Computed values

* Mg₄Co₂Rh₅P₆(111) surface (I4/mmm): RPBE RPBE adsorption energy of O -0.07 eV, RPBE adsorption energy of CO -1.29 eV, RPBE-calculated ΔE_ads(O) − ΔE_ads(CO) 1.23 eV
* Hf₂Zr₂TiC₃N₂ (Cm): r2SCAN ρ_calc 9.05 g cm⁻³, energy above the lowest-energy combination of other phases 44 meV atom⁻¹, E_coh 7.53 eV atom⁻¹, Fermi-level density of states 0.23 per eV per atom
* Ho3Ga8 (Immm), (114) surface: r2SCAN surface energy 0.88 J m⁻²
* Lu₂OsAl₃(112̄0) surface (R3̄m): r2SCAN surface energy 1.68 J m⁻²
* NaInHfTeSe₆ (C2): r2SCAN+rVV10 ρ_calc 5.56 g cm⁻³, E_coh 3.75 eV atom⁻¹
* Lu₄MgAl₆O₁₆ (C2/m), neutral V_O defect: r2SCAN net magnetic moment of the vacancy supercell relative to the pristine supercell 0.00 μ_B
* Zr₅TiNi₆SiAs₅ (P2₁/m): r2SCAN net magnetic moment μ 0.00 μB per atom
* Zr₃TiGe₅ (P6₃/mcm): r2SCAN E_form -0.61 eV atom⁻¹
* LaB3O6 (C2/c): r2SCAN energy above the lowest-energy combination of other phases 7 meV atom⁻¹
* La2Rh3Al (R-3m): r2SCAN calculated E_gap 0.00 eV
* LaAg₂GaSe₄ (I222): HSE06 net magnetic moment μ 0.00 μB per atom
* NiB₃₆N₃₆ (P3m1): r2SCAN+rVV10 E_form -1.35 eV atom⁻¹